Calculated properties

substrate-free ZrO2 film 6 cation layers thick, cut parallel to the (-111) plane of the monoclinic P21/c crystal, clean film with 1 Zn on the Zr sublattice and 1 O vacancy per cell (A = 44 Å²), Zn in the cation layer nearest the vacuum | r²SCAN+rVV10 (remark: not checked against measurements) | average effective coordination number (ECN) of zinc atoms: 3.5 | average Zn–ligand distance in the first coordination shell: 1.990 Å | mean QTAIM charge of Zn: 1.33 e | d_min(Zn–V_O): 2.44 Å | average bond vector change in regions remote from the dopants: 0.02 Å